| formula | symmetry | system | functional | remark | result |
|---|---|---|---|---|---|
| amorphous indium-zinc oxide (1:2 In:Zn) | - | In atom (neighbours O at 2.13, 2.13, 2.14, 2.23, 2.24 and 2.35 Å; nearest metal Zn at 2.98 Å; 3.66 Å from the defect) at interstitial H (charge 0; as H on metal; nearest metals Zn at 1.7 Å, Zn at 1.8 Å, In at 2.8 Å, Zn at 2.9 Å and Zn at 3.3 Å) | r²SCAN | a learned potential made the glass; the structure isn't a minimum in HSE06; this method's Ga and In couplings were 30 to 70% too small in two measured radicals; the isotropic part lacks core polarization; this form is never the stable one in HSE06 | isotropic ¹¹⁵In hyperfine coupling -64.9 MHz; principal ¹¹⁵In hyperfine value (smallest in size) -64.5 MHz; principal ¹¹⁵In hyperfine value (middle in size) -65.1 MHz; principal ¹¹⁵In hyperfine value (largest in size) -65.3 MHz |
| amorphous indium-zinc oxide (1:1 In:Zn) | - | O atom (bonded to 2 In and 2 Zn; 2.48 Å from the defect) at interstitial H (charge -1; as a hydroxyl; nearest metals Zn at 2.4 Å, Zn at 2.5 Å, In at 2.5 Å, In at 2.6 Å and In at 2.7 Å) | HSE06 on r²SCAN geometries | such values missed their lab check; a learned potential made the glass; it may ionize in a larger cell; metals trap two of the electrons, and in HSE06 such forms are almost never as stable as charge +1; includes a lasting rearrangement of the glass | quadrupole coupling C_Q of ¹⁷O 2.10 MHz |
| gas-phase reaction CH2CHNCH2 → CH2CH + CH2N | - | - | a collision-limit estimate on ωB97M-V//PBE0-D3(BJ) with Lindemann falloff | not checked against measurements | log10 of an upper bound on the rate constant in s⁻¹ (300 °C, in 100 Pa of N2) -14.6 |
| isolated neutral Hf–Bi atom pair | - | lowest of the calculated electronic states | scalar-relativistic r²SCAN | - | energy of the next electron configuration found above the lowest (2.2 Å apart) 0.50 eV; energy of the next electron configuration found above the lowest (2.4 Å apart) 0.48 eV |
| phosphosilicate glass with one P to eight Si (modelled as Si32P4O74) | - | reaction P=O + NH3 → P(NH2)-OH of one molecule with one P=O bond, at one 1.46 Å bond picked as typical, with the attacked P bonded to O at 1.46, O at 1.55, O at 1.57 and O at 1.57 Å, and the double bond's O to 1 P | r²SCAN on r²SCAN+rVV10 geometries | the same calculation in r2SCAN+rVV10 missed its lab check on reaction energies; the glass is a bond-switching model | reaction energy (from the free gas and the empty glass, negative if favourable) 0.76 eV |
| a-InGaZnO4 (cooling rate 3 K/ps) | - | Zn atom (neighbours O at 1.99, 2.01 and 2.01 Å; H at 1.65 Å; nearest metal Zn at 2.80 Å; 1.65 Å from the defect) at interstitial H (charge -1; as H on metal; nearest metals Zn at 1.7 Å, In at 2.0 Å, Ga at 2.4 Å, Zn at 3.0 Å and Ga at 3.1 Å) | LAK on r²SCAN geometries | such values missed their lab check; a learned potential made the glass; usually not the lowest form at this charge | quadrupole coupling C_Q of ⁶⁷Zn 8.8 MHz; field-gradient asymmetry η 0.53 |
| aqueous equilibrium [Au(H2O)2]⁺ + C2O4²⁻ ⇌ [Au(C2O4)(H2O)]⁻ + H2O | - | ligand, in any protonation state: oxalate | PBE0-D3(BJ)/SMD//B3LYP-D4 with 12 explicit outer waters | the same calculation in ωB97M-V/SMD missed its lab check; the method's mean absolute error on like measurements is 2.2 log units | log10 of the binding constant at 25 °C 4.2 |
| C diffusion into the Si-terminated (112) surface of tetragonal WSi2 | - | 1.2 × 10¹⁴ C atoms/cm², migration from the most favorable site no deeper than 2.15 Å to the most favorable one 2.15–4.3 Å deep | RPBE + harmonic transition-state theory on rescaled rev-vdW-DF2 geometries and vibrations | not checked against measurements; the saddle leads to a state with a displaced host atom | log10 of the rate constant in s⁻¹ (200 °C) -3.9; log10 of the rate constant in s⁻¹ (300 °C) -0.9; log10 of the rate constant in s⁻¹ (400 °C) 1.2 |
| amorphous In-Ga-Zn oxide (In:Ga:Zn = 3:1:1) | - | Ga atom (bonded to 4 O; to 5 O without the defect; 2.75 Å from the defect) at interstitial H (charge -1; as H on metal; nearest metals In at 1.9 Å, In at 1.9 Å, Ga at 2.7 Å, Zn at 3.0 Å and Zn at 3.0 Å) | LAK on r²SCAN geometries | such values missed their lab check; a learned potential made the glass; usually not the lowest form at this charge; includes a lasting rearrangement of the glass | quadrupole coupling C_Q of ⁷¹Ga 22.1 MHz |
| orthorhombic platinum silicide | Pnma | off-center O on the Si site | RPBE + defect scattering theory | not checked against measurements; the crystal distorts easily, so it may depend on the cell; may depend on the cell's size | residual resistivity in the dilute limit (averaged over directions) 50.4 μΩ cm per at.% |
| m-hafnium oxide | - | Pd substituting for Hf | HSE | a charge may not be stable | zero phonon line (electron capture at charge -1) 3.22 eV; relaxation energy (electron capture at charge -1) 1.98 eV; mean phonon energy (electron capture at charge -1) 45 meV; classical barrier to nonradiative capture (electron capture at charge -1) 0.20 eV; emission peak if radiative (electron capture at charge -1) 1.24 eV; emission width at 300 K (electron capture at charge -1) 0.84 eV |
| bare Ru(0001) | - | O atom (in CO; bonded to C) of reacted RuCpEt(CO)2 (split into C8H10ORu (on Ru) and CO (on Ru)), coverage 0.99 per nm² | RPBE ΔSCF on r²SCAN+rVV10 geometries | not checked against measurements; other products may be lower | core-level O 1s binding-energy shift (relative to O bonded to C in gaseous RuCpEt(CO)2, after adding the adsorbate-free surface's work function) -3.53 eV |
| intermediate species in the vapor-phase ligand exchange of TaCl5 with AlH(CH3)2 producing TaHCl4 and Al(CH3)2Cl | - | singlet state, old and new bonds both present | r²SCAN-D4//ωB97X-D3(BJ) | not checked against measurements | enthalpy at 298 K relative to the separated reactants -134.5 kJ/mol |
| gaseous Zr(MeCp)Me3 | - | - | PBE0-D3(BJ) | - | dipole moment 1.41 D; HOMO energy -6.89 eV; calculated HOMO-LUMO gap 6.12 eV; zero-point energy 560.7 kJ/mol; standard entropy at 298 K 509 J/(mol K); harmonic wavenumber of the strongest infrared band 821 cm-1 |
| interstitial O in amorphous In-Ga-O with an In/Ga atomic ratio of 1/5 | - | at a site where it rests at charge 0 as a peroxide ion, with O bonded to Ga at 1.97 Å, Ga at 2.01 Å, and O bonded to Ga at 1.95 Å, In at 2.23 Å, Fermi level at the conduction band minimum, against ½O2 | HSE | a learned potential made the glass; not checked against measurements, and a related check on crystals missed; a single hole may be bound too weakly; one site in one model | formation energy (charge -1) 0.38 eV |
| excess Al atom in non-crystalline Ir45Ta55 | - | geometry-optimized from the largest cavities, site average | RPBE on r²SCAN geometries | the same calculation in r2SCAN missed its lab check; a learned potential made the glass; single hops understate the barrier to diffusion | barrier of the easiest single hop 1.39 eV |